Computed values

r²SCAN on HSE06 geometries run on HfZrO₄ (Pc), Sr_Hf–F_O, polar orthorhombic phase, Hf and Zr in alternate (001) planes, charge 0, spin 1/2, on the O site with 2 Hf and 1 Zr at a mean 2.11 Å, about C1 symmetry, nucleus: Hf with 7 O at 2.01 to 2.25 Å, 2.19 Å from the atom with the most spin (remark: this charge is never the stable one; the defect's images may have set the spin's place) finished: ∫(ρ↑ − ρ↓) dV over the atom's Voronoi cell = -0.017 electrons
r²SCAN on HSE06 geometries run on monoclinic HfO₂ (P2₁/c), Si_Hf–La_Hf, charge 0, spin 1/2, about C1 symmetry, nucleus: Si with 5 O at 1.67 to 1.84 Å, part of the defect, 2.99 Å from the atom with the most spin (remark: a lower, rearranged state exists) finished: ∫(ρ↑ − ρ↓) dV over the atom's Voronoi cell = -0.004 electrons
DD-PBE0 on HSE06 geometries run on rutile SnO₂, point defect Os_Sn, charge +3, spin 1/2, about D2h symmetry, nucleus: Sn with 6 O at 2.03 to 2.23 Å, 3.8 Å from the atom with the most spin, mean of 4 alike finished: ∫(ρ↑ − ρ↓) dV over the atom's Voronoi cell = 0.002 electrons
r²SCAN on HSE06 geometries run on zinc-blende InP (F-43m), S on P's site next to a vacancy of P, charge +1, spin 1/2, about C1 symmetry, nucleus: P with 4 In at 2.55 to 2.57 Å, 2.57 Å from the atom with the most spin (remark: this charge is never the stable one) finished: ∫(ρ↑ − ρ↓) dV over the atom's Voronoi cell = 0.061 electrons
PBEsol on HSE06 geometries run on Si, Nᵢ–Bi_Si, charge +1, spin 1/2, about Cs symmetry, nucleus: Si with 4 Si at 2.34 to 2.36 Å, 3.73 Å from the atom with the most spin, mean of 2 alike (remark: sensitive to the k-mesh) finished: ∫(ρ↑ − ρ↓) dV over the atom's Voronoi cell = 0.023 electrons
HSE06 hybrid DFT run on hexagonal La₂O₃, V_O–Y_La, charge -1, spin 1/2, on the O site with 6 La at a mean 2.73 Å, about C1 symmetry, nucleus: La with 7 O at 2.35 to 2.83 Å, 3.84 Å from the atom with the most spin (remark: this charge is never the stable one; the defect's images may have set the spin's place) finished: ∫(ρ↑ − ρ↓) dV over the atom's Voronoi cell = 0.069 electrons, integrated p spin density inside the atomic PAW sphere = 0.002 electrons, N_d↑ − N_d↓ in the atom's PAW sphere = 0.030 electrons, N_f↑ − N_f↓ in the atom's PAW sphere = 0.008 electrons
DD-PBE0 on HSE06 geometries run on α-quartz SiO2 (P3221), N on O's site next to S on O's site, charge 0, spin 1/2, about C1 symmetry, nucleus: Si with 3 O at 1.60 to 1.61 Å and 1 S at 2.09 Å, 4.33 Å from the atom with the most spin finished: ∫(ρ↑ − ρ↓) dV over the atom's Voronoi cell = 0.011 electrons
PBEsol on HSE06 geometries run on HfSiO4 (I41/amd), B on Si's site next to N on O's site, charge -1, spin 1/2, about Cs symmetry, nucleus: Hf with 7 O at 2.11 to 2.36 Å and 1 N at 2.24 Å, 2.24 Å from the atom with the most spin finished: ∫(ρ↑ − ρ↓) dV over the atom's Voronoi cell = -0.006 electrons